Simulation summary

Q: What does DFT-LDA give for VWSe$_2$Te$_2$ (space group P$\bar{6}$m2) (on the lattice of TaWSe2Te2)?
A: The magnetic moment is 0.1 Bohr magnetons per atom.